formula  space group  case  method  result
AlFeBi₂O₆  #148  +1% (0001) biaxial strain  GGA-PBE  magnetic moment 0.50 μB/atom
Hf₃P₂S₃  #189  -  GGA-PBE  volume 19.5 Å³/atom